DFT results

## L10 manganese aluminum(100) slab
r2SCAN results
surface energy: 1.91 J/m2

## AuCu I(110) slab
r2SCAN results
surface energy: 1.29 J/m2

## Pt2FeTi(212) slab (P4/mmm)
r2SCAN results
surface energy: 2.24 J/m2

## FeLi3Si2O7(10-11) slab (P63)
r2SCAN results
remark: may be polar
surface energy: 1.44 J/m2

## chalcopyrite CdGeP2 (I-42d), (211) surface
r2SCAN results
surface energy: 0.81 J/m2

## IrY2O6(100) slab (P212121)
r2SCAN results
surface energy: 1.05 J/m2

## Zr3V3C (Fd-3m), (311) surface
r2SCAN results
surface energy: 2.04 J/m2

## FeBeTe2(112) slab (P-4m2)
r2SCAN+rVV10 results
surface energy: 0.55 J/m2